DFT results

Calculations on the band of the wag of GeH2 bonded to two Si (mixed with the twist of GeH2 bonded to two Si; one mode per cell) at the reacting site before the step H* + H* → H2(g) (with both atoms from the first of two neighbouring top atoms that aren't dimerised (SiH-H and GeH-H); each site atom also has an outer H) on Si(001)-(2×1) surface covered with adsorbed hydrogen (cell area 2.4 nm²) with r2SCAN+rVV10 (remark: not checked against measurements; this method's intensities are noisy on Si and Ge, and weak ones by twofold or more) yield an infrared intensity (per cell, field normal to the surface) of 0.1 km/mol.